Computed values

optB86b-vdW on r2SCAN geometries gives a Si atom occupying a C lattice site in orthorhombic Mo2C (space group Pbcn) (rich limits set by the pure elements or spontaneous vacancies, ignoring other compounds) (remark: not checked against measurements) a heat of solution of bulk silicon at the Mo-rich limit of 2.66 eV and a heat of solution of bulk silicon at the C-rich limit of 3.22 eV. PBEsol on r2SCAN geometries predicts that Mo interstitial in a-CaMgSi2O6 (charge 0, mean over cells' lowest sites) (remark: not checked against measurements; a learned potential made the glass) has a solution energy referenced to bulk Mo of 4.04 eV and a solution energy relative to a free Mo atom of -3.08 eV. r2SCAN+rVV10 on rescaled r2SCAN geometries gives a N interstitial in hexagonal WC (space group P-6m2) (most stable site, N takes a site of C and pushes that atom out, N next to 1 C, host C displaced off the lattice sites, N taken from NH3 with release of H2) (remark: not checked against measurements) an E_sol (no ZPE) of 4.80 eV and a solution energy including r2SCAN zero-point energy of 4.45 eV. PBEsol on r2SCAN geometries gives Ir interstitial in a-ZrO2 (charge +1, Fermi level at mid-gap, mean over cells' lowest sites) (remark: not checked against measurements; a learned potential made the glass) a solution energy referenced to bulk Ir of 2.45 eV and a solution energy relative to a free Ir atom of -5.92 eV. r2SCAN predicts that Nb on Ni's site in NiSi2 (space group Fm-3m) (remark: not checked against measurements) has a defect formation energy of dissolved Nb, chemical potentials fixed by bulk Nb and bulk Ni of 2.91 eV. r2SCAN gives a K atom occupying a Si lattice site in hexagonal Ti3SiC2 (space group P6_3/mmc) (remark: not checked against measurements) a defect formation energy of dissolved K, chemical potentials fixed by bulk K and bulk Si of 4.53 eV. RPBE on r2SCAN geometries predicts that interstitial Os in RuSi (space group Pm-3m) (remark: not checked against measurements; it pushes an atom of Ru off its site) has a solution energy of Os relative to bulk Os of 7.25 eV. RPBE on rescaled r2SCAN geometries gives F trapped at a vacancy of Zr in ZrSi2 (space group Cmcm) (F next to 1 Si, host Si displaced off the lattice sites, including the vacancy's formation, F taken from HF with release of H2, removed Zr referred to the pure element) (remark: not checked against measurements) an E_sol (no ZPE) of 4.41 eV and a solution energy including r2SCAN zero-point energy of 4.36 eV.